Calculated properties

Calculations on Ru2CoAl4 (space group No. 166) (+2% uniaxial deformation along [11-20], cell otherwise fixed) with PET-OMat-S (machine-learned potential) yield an energy relative to the unstrained cell of 4.500 meV/atom and a uniaxial stress, positive in tension of 4.884 GPa.
Calculations on Na3InP2 (space group No. 72) (ε_biax = -3% in the (001) plane) with r2SCAN+D3(BJ)-ATM yield an energy relative to the unstrained cell of 5.441 meV/atom and a mean in-plane stress, positive in tension of -1.274 GPa.